{"formula": "solid Ru(C9H5F3N3)2(CO)2 (C9H5F3N3 has SMILES FC(F)(F)c1cc(-c2ccccn2)[n-]n1)", "case": "molecular crystal, space group Pbca, 8 formula units per primitive cell", "xc": "r2SCAN-D4//rev-vdW-DF2", "remark": "the same calculation in rev-vdW-DF2 missed its lab check on differences between like compounds", "static sublimation energy (no vibrations) [kJ/mol]": 167.2, "sublimation enthalpy at 298 K (estimated as the static energy minus 2RT) [kJ/mol]": 162.3, "D4 dispersion part of the static sublimation energy [kJ/mol]": 97.5}
{"formula": "sublimation Ag3(C10H10F7N2)3(s) → Ag3(C10H10F7N2)3(g) (C10H10F7N2 has SMILES CC(C)(C)c1cc(C(F)(F)C(F)(F)C(F)(F)F)n[n-]1)", "case": "molecular crystal, space group P21/c, 4 formula units per primitive cell, an ordered model of a disordered crystal", "xc": "r2SCAN+rVV10//rev-vdW-DF2", "remark": "the same calculation in rev-vdW-DF2 missed its lab check on differences between like compounds", "static sublimation energy (no vibrations) [kJ/mol]": 224.6, "sublimation enthalpy at 298 K (estimated as the static energy minus 2RT) [kJ/mol]": 219.7}
{"formula": "solid Mn(C17H29)(C13H23) (C17H29 has SMILES CC(C)(C)c1cc(C(C)(C)C)[c-](C(C)(C)C)c1, C13H23 has SMILES C=C(C=C([CH2-])C(C)(C)C)C(C)(C)C)", "case": "molecular crystal, space group P21/c, 4 formula units per primitive cell", "xc": "r2SCAN+rVV10//rev-vdW-DF2", "remark": "the same calculation in rev-vdW-DF2 missed its lab check on differences between like compounds", "static sublimation energy (no vibrations) [kJ/mol]": 159.3, "sublimation enthalpy at 298 K (estimated as the static energy minus 2RT) [kJ/mol]": 154.4}
{"formula": "solid Zr(iPr-amd)2Cl2", "case": "molecular crystal, space group P21/c, 8 formula units per primitive cell", "xc": "r2SCAN-D4//rev-vdW-DF2", "remark": "the same calculation in rev-vdW-DF2 missed its lab check on differences between like compounds", "static sublimation energy (no vibrations) [kJ/mol]": 120.3, "sublimation enthalpy at 298 K (estimated as the static energy minus 2RT) [kJ/mol]": 115.3, "D4 dispersion part of the static sublimation energy [kJ/mol]": 78.0}
{"formula": "solid Yb(C2H12B2N)2(thf)2 (C2H12B2N has SMILES [BH3-][N+]([BH3-])(C)C)", "case": "molecular crystal, space group P21/c, 4 formula units per primitive cell", "xc": "r2SCAN+rVV10//rev-vdW-DF2", "remark": "the same calculation in rev-vdW-DF2 missed its lab check on differences between like compounds; the crystal's bond lengths may be wrong, to judge by measurements", "static sublimation energy (no vibrations) [kJ/mol]": 147.5, "sublimation enthalpy at 298 K (estimated as the static energy minus 2RT) [kJ/mol]": 142.6}
{"formula": "sublimation 1/3 Ag3(C5ClF6N2)3(s) → AgC5ClF6N2(g) (C5ClF6N2 has SMILES FC(F)(F)c1n[n-]c(C(F)(F)F)c1Cl)", "case": "molecular crystal, space group Pbca, 8 formula units per primitive cell, an ordered model of a disordered crystal", "xc": "r2SCAN+rVV10//rev-vdW-DF2", "remark": "the same calculation in rev-vdW-DF2 missed its lab check on differences between like compounds", "static sublimation energy (no vibrations) [kJ/mol]": 280.9, "sublimation enthalpy at 298 K (estimated as the static energy minus 2RT) [kJ/mol]": 276.0}
{"formula": "solid In2(C10H22N2O2)(iPr)4 (C10H22N2O2 has SMILES CC(C)(C)N([O-])CCN([O-])C(C)(C)C)", "case": "molecular crystal, space group P21/c, 4 formula units per primitive cell, hypothetical packing copied from the Ga analogue", "xc": "r2SCAN+rVV10//rev-vdW-DF2", "remark": "the same calculation in rev-vdW-DF2 missed its lab check on differences between like compounds; the real compound may be bridged, and far less volatile", "static sublimation energy (no vibrations) [kJ/mol]": 147.1, "sublimation enthalpy at 298 K (estimated as the static energy minus 2RT) [kJ/mol]": 142.2}
{"formula": "solid Mn(C3HF4)(CO)5 (C3HF4 has SMILES FC(F)=[C-]C(F)F)", "case": "molecular crystal, space group P21/c, 4 formula units per primitive cell", "xc": "rev-vdW-DF2", "remark": "this method missed its lab check on differences between like compounds; this functional's sublimation energies depend on the pseudopotentials", "static sublimation energy (no vibrations) [kJ/mol]": 82.3, "sublimation enthalpy at 298 K [kJ/mol]": 77.2, "energy to separate the crystal into unrelaxed molecules [kJ/mol]": 84.7, "energy change of a free molecule on relaxing from its shape in the crystal [kJ/mol]": -2.4}
{"formula": "sublimation 1/4 Cu4(C6H14PSe2)4(s) → CuC6H14PSe2(g) (C6H14PSe2 has SMILES CC(C)P(=[Se])([Se-])C(C)C)", "case": "molecular crystal, space group P21/c, 4 formula units per primitive cell", "xc": "r2SCAN+rVV10//rev-vdW-DF2", "remark": "the same calculation in rev-vdW-DF2 missed its lab check on differences between like compounds", "static sublimation energy (no vibrations) [kJ/mol]": 222.1, "sublimation enthalpy at 298 K (estimated as the static energy minus 2RT) [kJ/mol]": 217.1}
{"formula": "solid Sr(C11H14F6NO3)2 (C11H14F6NO3 has SMILES CCOCCOCCN=C(C=C([O-])C(F)(F)F)C(F)(F)F)", "case": "molecular crystal, space group P21, 4 formula units per primitive cell, hypothetical packing copied from the Ba analogue", "xc": "rev-vdW-DF2", "remark": "this method missed its lab check on differences between like compounds; this functional's sublimation energies depend on the pseudopotentials", "static sublimation energy (no vibrations) [kJ/mol]": 166.1, "sublimation enthalpy at 298 K (estimated as the static energy minus 2RT) [kJ/mol]": 161.1, "energy to separate the crystal into unrelaxed molecules [kJ/mol]": 198.1, "energy change of a free molecule on relaxing from its shape in the crystal [kJ/mol]": -32.0}
{"formula": "transfer of MoSF4 from the crystal to the gas phase", "case": "chain structure, space group Pca21, 24 formula units per primitive cell", "xc": "rev-vdW-DF2", "remark": "this method missed its lab check on differences between like compounds; the volume may be wrong, to judge by measurements; this functional's sublimation energies depend on the pseudopotentials", "static sublimation energy (no vibrations) [kJ/mol]": 64.5, "sublimation enthalpy at 298 K (estimated as the static energy minus 2RT) [kJ/mol]": 59.6}
{"formula": "process 2 BiF5(cr) → Bi2F10(g)", "case": "chain structure, space group I4/m, 1 formula unit per primitive cell", "xc": "r2SCAN+rVV10//rev-vdW-DF2", "remark": "the same calculation in rev-vdW-DF2 missed its lab check on differences between like compounds; the crystal's bond lengths may be wrong, to judge by measurements", "static sublimation energy (no vibrations) [kJ/mol]": 124.5, "sublimation enthalpy at 298 K [kJ/mol]": 119.8}
{"formula": "solid Y(bipy)(hfac)3", "case": "molecular crystal, space group P21/c, 8 formula units per primitive cell, hypothetical packing copied from the Dy analogue, an ordered model of a disordered crystal", "xc": "rev-vdW-DF2", "remark": "this method missed its lab check on differences between like compounds; this functional's sublimation energies depend on the pseudopotentials", "static sublimation energy (no vibrations) [kJ/mol]": 165.2, "sublimation enthalpy at 298 K (estimated as the static energy minus 2RT) [kJ/mol]": 160.2, "energy to separate the crystal into unrelaxed molecules [kJ/mol]": 180.7, "energy change of a free molecule on relaxing from its shape in the crystal [kJ/mol]": -15.5}
{"formula": "solid Sc(thd)3", "case": "molecular crystal, space group C2/c, 4 formula units per primitive cell, an ordered model of a disordered crystal", "xc": "rev-vdW-DF2", "remark": "this method missed its lab check on differences between like compounds; this functional's sublimation energies depend on the pseudopotentials", "static sublimation energy (no vibrations) [kJ/mol]": 157.3, "sublimation enthalpy at 298 K [kJ/mol]": 154.8, "energy to separate the crystal into unrelaxed molecules [kJ/mol]": 163.4, "energy change of a free molecule on relaxing from its shape in the crystal [kJ/mol]": -6.0}
{"formula": "sublimation Tl4(OtBu)4(s) → Tl4(OtBu)4(g)", "case": "molecular crystal, space group P-43n, 8 formula units per primitive cell", "xc": "r2SCAN-D4//rev-vdW-DF2", "remark": "the same calculation in rev-vdW-DF2 missed its lab check on differences between like compounds", "static sublimation energy (no vibrations) [kJ/mol]": 109.8, "sublimation enthalpy at 298 K (estimated as the static energy minus 2RT) [kJ/mol]": 104.9, "D4 dispersion part of the static sublimation energy [kJ/mol]": 88.5}
{"formula": "solid Ni(C14H14) (C14H14 has SMILES C(=CCc1cc[cH-]c1)Cc1cc[cH-]c1)", "case": "molecular crystal, space group P21/c, 8 formula units per primitive cell", "xc": "r2SCAN-D4//rev-vdW-DF2", "remark": "the same calculation in rev-vdW-DF2 missed its lab check on differences between like compounds", "static sublimation energy (no vibrations) [kJ/mol]": 92.9, "sublimation enthalpy at 298 K (estimated as the static energy minus 2RT) [kJ/mol]": 88.0, "D4 dispersion part of the static sublimation energy [kJ/mol]": 59.3}
{"formula": "solid Fe(C9H10BN6)2 (C9H10BN6 has SMILES c1cnn([BH-](n2cccn2)n2cccn2)c1)", "case": "molecular crystal, space group P21/c, 4 formula units per primitive cell", "xc": "r2SCAN+rVV10//rev-vdW-DF2", "remark": "the same calculation in rev-vdW-DF2 missed its lab check on differences between like compounds", "static sublimation energy (no vibrations) [kJ/mol]": 149.4, "sublimation enthalpy at 298 K (estimated as the static energy minus 2RT) [kJ/mol]": 144.4}
{"formula": "solid Zr(C9H15N2Si)4 (C9H15N2Si has SMILES Cc1cc[n-]c(=N[Si](C)(C)C)c1)", "case": "molecular crystal, space group P-1, 4 formula units per primitive cell", "xc": "PBE0-D4//rev-vdW-DF2", "remark": "the same calculation in rev-vdW-DF2 missed its lab check on differences between like compounds", "static sublimation energy (no vibrations) [kJ/mol]": 158.7, "sublimation enthalpy at 298 K (estimated as the static energy minus 2RT) [kJ/mol]": 153.8, "D4 dispersion part of the static sublimation energy [kJ/mol]": 199.0}
{"formula": "solid Ti(C12H28N2Si2)2 (C12H28N2Si2 has SMILES C[Si](C)(C)[N-]C1CCCCC1[N-][Si](C)(C)C)", "case": "molecular crystal, space group P31, 3 formula units per primitive cell, hypothetical packing copied from the Zr analogue", "xc": "r2SCAN+rVV10//rev-vdW-DF2", "remark": "the same calculation in rev-vdW-DF2 missed its lab check on differences between like compounds", "static sublimation energy (no vibrations) [kJ/mol]": 143.4, "sublimation enthalpy at 298 K (estimated as the static energy minus 2RT) [kJ/mol]": 138.4}
{"formula": "solid Re(Me)4O", "case": "molecular crystal, space group C2/c, 2 formula units per primitive cell", "xc": "r2SCAN+rVV10//rev-vdW-DF2", "remark": "the same calculation in rev-vdW-DF2 missed its lab check on differences between like compounds", "static sublimation energy (no vibrations) [kJ/mol]": 78.9, "sublimation enthalpy at 298 K [kJ/mol]": 73.0}
{"formula": "sublimation 1/2 Zr2(C7H17N2O)2(OiPr)6(s) → ZrC16H38N2O4(g) (C7H17N2O has SMILES CN(C)CC([O-])CN(C)C)", "case": "molecular crystal, space group C2/c, 4 formula units per primitive cell, an ordered model of a disordered crystal", "xc": "rev-vdW-DF2", "remark": "this method missed its lab check on differences between like compounds; this functional's sublimation energies depend on the pseudopotentials", "static sublimation energy (no vibrations) [kJ/mol]": 174.5, "sublimation enthalpy at 298 K (estimated as the static energy minus 2RT) [kJ/mol]": 169.6}
{"formula": "sublimation Er2(OtBu)2(C5H5)4(s) → Er2(OtBu)2(C5H5)4(g)", "case": "molecular crystal, space group P21/c, 2 formula units per primitive cell", "xc": "rev-vdW-DF2", "remark": "this method missed its lab check on differences between like compounds; this functional's sublimation energies depend on the pseudopotentials", "static sublimation energy (no vibrations) [kJ/mol]": 173.9, "sublimation enthalpy at 298 K [kJ/mol]": 169.9, "energy to separate the crystal into unrelaxed molecules [kJ/mol]": 177.6, "energy change of a free molecule on relaxing from its shape in the crystal [kJ/mol]": -3.6}
{"formula": "solid Os(C11H16)(acac)2 (C11H16 has SMILES CC1=CCC2CC1CC=C2C)", "case": "molecular crystal, space group C2/c, 4 formula units per primitive cell, hypothetical packing copied from the Ru analogue", "xc": "r2SCAN+rVV10//rev-vdW-DF2", "remark": "the same calculation in rev-vdW-DF2 missed its lab check on differences between like compounds", "static sublimation energy (no vibrations) [kJ/mol]": 135.4, "sublimation enthalpy at 298 K (estimated as the static energy minus 2RT) [kJ/mol]": 130.4}
{"formula": "solid C16H48SeSi8 (SMILES C[Si](C)(C)[Si]1([Si](C)(C)C)[Se][Si]([Si](C)(C)C)([Si](C)(C)C)[Si](C)(C)[Si]1(C)C)", "case": "molecular crystal, space group P2/c, 2 formula units per primitive cell", "xc": "r2SCAN+rVV10//rev-vdW-DF2", "remark": "the same calculation in rev-vdW-DF2 missed its lab check on differences between like compounds", "static sublimation energy (no vibrations) [kJ/mol]": 138.9, "sublimation enthalpy at 298 K (estimated as the static energy minus 2RT) [kJ/mol]": 134.0}